Computed values

According to rev-vdW-DF2, an ordered monolayer of the silanetriol C12H25F3O3Si (O-H* + R-Si(OH)3 → O-Si(OH)2R* + H2O, R = 12,12,12-trifluorododecyl) on surface-hydroxylated alpha-Al₂O₃(0001) with bridged OH groups at an areal density of 15.3 nm⁻² (3.41 molecules per nm², 2 per cell) (remark: this kind of calculation missed its lab check; such tilts were far too large; the silanes aren't cross-linked) has an average cant angle of the tails, measured from the surface normal of 51 deg.

According to rev-vdW-DF2, an ordered monolayer of the phosphonic acid C8H19O3P (R-PO(OH)2 → RPO3* + H2, R = octyl) on unmodified copper (100) (4.51 molecules per nm², 2 per cell) (remark: this kind of calculation missed its lab check; such tilts were far too large) has an average cant angle of the tails, measured from the surface normal of 36 deg.

According to rev-vdW-DF2, an ordered monolayer of the amine C8H19N (R-NH2 → RNH2*, R = octyl) on bare monoclinic HfO2(001) (2.53 molecules per nm², 2 per cell) (remark: this kind of calculation missed its lab check; such tilts were far too large; includes a rearrangement of the surface) has an average cant angle of the tails, measured from the surface normal of 63.5 deg.

According to rev-vdW-DF2, an ordered monolayer of the thiol C6H5F9S (R-SH → RS* + H*, R = 1H,1H,2H,2H-perfluorohexyl, H* on a surface anion) on clean monoclinic WO₃(001) (3.69 molecules per nm², 2 per cell) (remark: this kind of calculation missed its lab check; such tilts were far too large; protons moved, so the layer isn't quite the equation's product) has an average cant angle of the tails, measured from the surface normal of 25 deg.

At the rev-vdW-DF2 level, an ordered monolayer of the alkene C12H7F17 (Si-H* + R-CH=CH2 → Si-CH2CH2R*, R = 1H,1H,2H,2H-perfluorodecyl) on 2×1 reconstruction of Si(100) with one H at each end of every dimer (2.26 molecules per nm², 2 per cell) (remark: this kind of calculation missed its lab check; such tilts were far too large) shows an average cant angle of the tails, measured from the surface normal of 55.5 deg.

According to rev-vdW-DF2, an ordered monolayer of the thiol C11H22S (R-SH → RS* + ½ H2, R = undec-10-enyl) on bare Ru(0001) (4.54 molecules per nm², 2 per cell) (remark: this kind of calculation missed its lab check; such tilts were far too large) has an average cant angle of the tails, measured from the surface normal of 39 deg.

At the rev-vdW-DF2 level, an ordered monolayer of the phosphonic acid C11H26NO3P (R-PO(OH)2 → RPO3H* + H*, R = 11-aminoundecyl, H* on a surface anion) on unmodified Cu₂O (111) surface (4.84 molecules per nm², 3 per cell) (remark: this kind of calculation missed its lab check; such tilts were far too large; a non-stoichiometric surface may be more stable; not every molecule is bonded to the surface; protons moved, so the layer isn't quite the equation's product; includes a rearrangement of the surface) shows an average cant angle of the tails, measured from the surface normal of 33.3 deg.

According to rev-vdW-DF2, an ordered monolayer of the phosphonic acid C4H11O3P (R-PO(OH)2 → RPO3H* + ½ H2, R = butyl) on unmodified tungsten (110) (4.04 molecules per nm², 2 per cell) (remark: this kind of calculation missed its lab check; such tilts were far too large) has an average cant angle of the tails, measured from the surface normal of 47.5 deg.

At the rev-vdW-DF2 level, an ordered monolayer of the thiol C12H26S (R-SH → RS* + ½ H2, R = dodecyl) on unmodified tantalum (110) (5.21 molecules per nm², 2 per cell) (remark: this kind of calculation missed its lab check; such tilts were far too large) shows an average cant angle of the tails, measured from the surface normal of 26 deg.

At the rev-vdW-DF2 level, an ordered monolayer of the alcohol C12H26O (R-OH → RO* + H*, R = dodecyl, H* on a surface anion) on pristine anatase TiO₂(101) (3.45 molecules per nm², 2 per cell) (remark: this kind of calculation missed its lab check; such tilts were far too large; protons moved, so the layer isn't quite the equation's product) shows an average cant angle of the tails, measured from the surface normal of 51.5 deg.